InAu2Pd in I-4m2, tetragonal, zinc replacing indium, substitution level 1/8; r²SCAN-L; electronic DOS in a window of about ±0.4 eV centered on the Fermi energy: 0.339 states/eV per atom
Ti5PtZn2 in I4/mmm, (100) surface, 5.7 Å film; PBEsol; work function Φ: 4.08 eV